First-principles data

Q: What does r2SCAN+rVV10 give for monoclinic Cs6AtBr5 in C2/m?
A: The hole mass (at 3° from [10−1]) is 4.2 m_e, the hole mass (at 3° from [101]) is 30 m_e and the hole mass (along b) is 32 m_e.